First-principles data

Within r²SCAN, CoAgZn2 [P4/mmm] is found to have a volume of 14 Å³/atom.
Within r²SCAN, Pt8In2Bi [P4/mmm] is found to have a volume of 17 Å³/atom.